amorphous InGaZnO4 of low density (4.75 g/cm³), O atom (bonded to 2 In, 1 Ga and 1 Zn; 3.56 Å from the defect) at interstitial H (charge -1; as a hydroxyl; nearest metals Zn at 2.4 Å, In at 2.7 Å, In at 2.8 Å, Zn at 2.9 Å and In at 2.9 Å) / r2SCAN meta-GGA (remark: such values missed their lab check; a learned potential made the glass; metals trap two of the electrons, and in HSE06 such forms are almost never as stable as charge +1; includes a lasting rearrangement of the glass) / ¹⁷O quadrupolar coupling constant C_Q 4.08 MHz / asymmetry ηQ of the quadrupole coupling tensor 0.60
non-crystalline In–Ga–Zn oxide with [In]:[Ga]:[Zn] = 1:3:2, O atom (bonded to 1 In, 1 Ga and 2 Zn; 3.75 Å from the defect) at interstitial H (charge +1; as a hydroxyl; nearest metals Ga at 2.4 Å, Zn at 2.5 Å, Zn at 2.8 Å, Zn at 2.9 Å and Zn at 2.9 Å) / LAK on r²SCAN geometries (remark: such values missed their lab check; a learned potential made the glass) / ¹⁷O quadrupolar coupling constant C_Q 2.73 MHz
amorphous In-Zn oxide (In:Zn = 1:3), O atom (bonded to 3 Zn; 3.74 Å from the defect) at an O vacancy (charge +2; the missing O was bonded to 1 In and 3 Zn; nearest metals Zn at 1.9 Å, In at 2.6 Å, Zn at 2.7 Å, Zn at 2.7 Å and Zn at 3.1 Å) / LAK on r²SCAN geometries (remark: such values missed their lab check; a learned potential made the glass) / ¹⁷O quadrupolar coupling constant C_Q 3.58 MHz
non-crystalline In–Ga–Zn oxide with [In]:[Ga]:[Zn] = 1:2:1, O atom (bonded to 2 In and 2 Zn; 2.94 Å from the defect) at interstitial H (charge +1; as a hydroxyl; nearest metals Zn at 2.4 Å, In at 2.6 Å, In at 2.6 Å, Ga at 2.9 Å and Ga at 3.0 Å) / HSE06 on r²SCAN geometries (remark: such values missed their lab check; a learned potential made the glass) / ¹⁷O quadrupolar coupling constant C_Q 1.98 MHz